Within PBEsol, the (11-20) face of intermetallic FeIr2Pd [R-3m] (film thickness 6.7 Å) is found to have an average distance from each atom to its closest neighbor of 2.531 Å, a film thickness (nucleus to nucleus) of 5.512 Å and a smallest interatomic separation of 2.465 Å.
Within PBEsol, a neutral Al interstitial in TiAgAl3 [R3m] (35-atom cell) is found to have a density of states N(E) averaged over approximately EF ± 0.4 eV of 0.474 states/eV per atom.
Within r2SCAN, Sb_Ni× in half-Heusler YbNiSb (periodic cell with 24 atoms) (remark: 4f moments left out) is found to have a density of states N(E) averaged over approximately EF ± 0.4 eV of 0.646 states/eV per atom, a total magnetic moment per cell of 0.001 μ_B and a largest local spin magnetic moment μ_spin of 0.000 μ_B.
Y2OsNiSi2Ge2 [Pm] was studied in r²SCAN+rVV10, where its density of states N(E) averaged over approximately EF ± 0.4 eV equals 0.455 states/eV per atom.
Within TASK, V_Mo× (next to 12 Al) in intermetallic Mo2PtAl9 [R3] (periodic cell with 48 atoms) is found to have a density of states N(E) averaged over approximately EF ± 0.4 eV of 0.388 states/eV per atom.
A neutral As interstitial in Al7As6Sb [R3m] (42-atom cell) was studied in PBEsol (remark: doubtful: the moment doesn't fit the electron count, so bands are partly filled on this k-mesh), where its total magnetic moment per cell equals 0.876 μ_B and its largest local spin magnetic moment μ_spin equals 0.196 μ_B.
The (001) face of WSTe [F-43m] (film thickness 15.2 Å) was studied in PBEsol, where its density of states N(E) averaged over approximately EF ± 0.2 eV equals 0.689 states/eV per atom.
Within PBEsol+SOC, the (100) face of ytterbium chromium silicide (YbCr2Si2) [I4/mmm] (film thickness 7.4 Å) (remark: doubtful) is found to have a specific surface energy of 2.0 J/m².
Cd4HgS2Se3 [Cm] was studied in Stillinger-Weber (force field), where its compression modulus equals 57 GPa.
The (100) face of strontium lanthanum silver selenide (SrLaAgSe3) [P21/m] (film thickness 15.3 Å) was studied in PBEsol, where its specific surface energy equals 0.7 J/m².
Within HSE06, C_N× in Sc4CN [P2/m] (periodic cell with 24 atoms) is found to have a density of states N(E) averaged over approximately EF ± 0.4 eV of 0.524 states/eV per atom.
Within LDA, NaH [Fm-3m] is found to have a VRH shear modulus G of 22.85 GPa, an isotropic Young's modulus in the Voigt–Reuss–Hill (VRH) scheme of 53.69 GPa, a second-order elastic constant C11 of 55.51 GPa, a second-order elastic constant C12 of 13.56 GPa, a second-order elastic constant C44 of 24.19 GPa and a Poisson's ratio (Voigt–Reuss–Hill average) of 0.175.